DFT results

Crystal  Symmetry  System  measured  Functional  Remark  Result
rhombohedral KLa3Se4  R-3m  spin-orbit: if heavy  -  phonons alone in r²SCAN, at 300 K  -  ρ_ph(300 K) from r2SCAN with any SOC correction 74.29 uOhm cm; electron mean free path λ at 300 K (r2SCAN, with any SOC correction) 4.2 nm
tetragonal Sc2SiSe  I4_1/amd  -  -  r²SCAN+rVV10  -  formation enthalpy -1.34 eV per atom
cubic CsSrBiO3  P2_13  -  -  r²SCAN  -  formation enthalpy -1.87 eV per atom
rhombohedral WRe8C  R3m  -  -  r²SCAN  -  average volume per atom 13.9 Å³ per atom
monoclinic vanadia  Cc  -  V2O5 (Pmmn): formation enthalpy = -373 kcal/mol (298 K)  r²SCAN+rVV10  -  formation enthalpy -2.48 eV per atom
rhombohedral tantalum diboride  R-3m  -  -  linear response in r²SCAN  -  λ_ep (r2SCAN) 0.33
tetragonal AgAlSi2As4 (100) surface  I-4  -  -  r²SCAN  may be polar  surface formation energy 0.84 J/m2
monoclinic NaMoOBr2F3  C2/m  -  -  rev-vdW-DF2  -  total magnetic moment per atom 0.00 μB per atom